Simulation summary

When rocksalt-structured AlN with 12.5% of its cation sites taken by Zn and 12.5% by Hf (fully relaxed, single Al36Zn6Hf6N48 SQS) is calculated with HSE06 on r2SCAN+rVV10 geometries (remark: the same calculation in r2SCAN+rVV10 missed its lab check), the energy relative to the wurtzite phase is 256.6 meV per formula unit.
We ran r2SCAN meta-GGA on zinc blende AlN with Zn on 16.7% of the cation sites and Ti on 16.7% of the cation sites (stress-free, one quasi-random Al32Zn8Ti8N48 cell) (remark: not checked against measurements) and found that its energy relative to the wurtzite phase is 21.9 meV per formula unit.